Computed values

| formula | space group | method | result |
|---|---|---|---|
| Ba3NiO5Sr | P4/nmm, no. 129 | r²SCAN+U, with HSE06's ε∞ | static εr 36 |
| FeCo3 | P4/mmm | DFT (r2SCAN) | E_f -0.1 eV atom⁻¹ |